Q: What does our DFT code (r²SCAN) give for TiC on 2.8 nm HfO2 and 0.4 nm SiO2, cap plane with 3 Ta, oxygen plane with 3 vacant, contact plane with 4 vacant?
A: The threshold voltage is 0.351 V, the log10 of the gate leakage is -7.00 A/cm², the channel charge is 5.64 10¹²/cm² and the effective work function is 4.55 eV.

Q: What does our DFT code (LDA) give for the VN electrode on 1.8-nm-thick HfO₂ and 0.7-nm-thick SiO₂ with 1 Al and 1 Sc atoms in the capping plane plus 3 oxygen-plane and 4 contact-plane vacancies?
A: The threshold voltage is 0.852 V, the log10 of the gate leakage is -8.83 A/cm², the effective work function is 5.06 eV and the work of separation is 7.82 J/m².

Q: What does drift-diffusion with the PBEsol/HSE06 barrier give for TiN on 2.61 nm HfO2 and 0.4 nm SiO2, oxygen plane with 2 N, contact plane with 4 Ir?
A: The threshold voltage is 0.509 V and the channel charge is 3.06 10¹²/cm².

Q: What does our DFT code (LDA) give for ZrN on 1.8 nm HfO2 and 0.7 nm SiO2, cap plane with 1 Zr, oxygen plane with 3 vacant, contact plane with 4 vacant, second plane with 2 vacant?
A: The threshold voltage is 0.176 V, the effective work function is 4.38 eV and the work of separation is 6.11 J/m².

Q: What does drift-diffusion with the PBEsol/HSE06 barrier give for TaC/HfO₂ (1.8 nm)/SiO₂ (0.7 nm) with 3 N in the oxygen plane?
A: The threshold voltage is 0.0782 V.

Q: What does our DFT code (PBE) give for MoC/2.8 nm HfO₂/0.7 nm SiO₂ (cap plane: 1 Al, O-plane vacancies: 3, contact-plane vacancies: 4, 2nd plane: 2 N)?
A: The threshold voltage is 0.611 V, the log10 of the gate leakage is -10.6 A/cm², the channel charge is 0.990 10¹²/cm², the effective work function is 4.83 eV and the work of separation is 8.03 J/m².

Task: estimate the drift-diffusion with the PBEsol/HSE06 barrier result for HfN/HfO₂ (1.8 nm)/SiO₂ (0.7 nm) with 1 N in the oxygen plane.
Answer: threshold voltage -0.360 V and channel charge 17.4 10¹²/cm²

Q: What does our DFT code (LDA) give for WC on 2.8 nm HfO2 and 0.4 nm SiO2, oxygen plane with 1 N, contact plane with 2 Pd and 1 Pt?
A: The threshold voltage is 0.611 V, the log10 of the gate leakage is -8.71 A/cm², the channel charge is 1.38 10¹²/cm², the effective work function is 4.81 eV and the work of separation is 4.65 J/m².

Q: What does VASP (PBE) give for NbN on 2.5 nm HfO2 and 0.4 nm SiO2, cap plane with 2 Sc, oxygen plane with 3 N?
A: The threshold voltage is 0.393 V, the log10 of the gate leakage is -5.82 A/cm², the channel charge is 5.21 10¹²/cm² and the effective work function is 4.59 eV.

Task: estimate the VASP (PBE) result for NbC/HfO₂ (2.8 nm)/SiO₂ (0.6 nm) with 3 N in the oxygen plane.
Answer: threshold voltage 0.177 V, log10 of the gate leakage -7.23 A/cm², channel charge 7.36 10¹²/cm² and effective work function 4.39 eV